Simulation summary

TaFe4Al3 (P4/mmm), (110) surface, 10.3 Å film
functional: DFT (PBEsol)
workfunction: 4.72 eV

In6P2As3Sb(110) (P2/m, #10), film 6.9 angstroms in thickness
functional: DFT (PBEsol)
workfunction: 4.52 eV

Pt6Cu5Al (Cmmm), (010) surface, 17.6 Å film
functional: DFT-LDA
workfunction: 5.42 eV

ZrAg4, (110) film, about 14 Å thick ({210} on the underlying cubic axes), with Cu for the outermost Ag
functional: r2SCAN meta-GGA
workfunction: 4.75 eV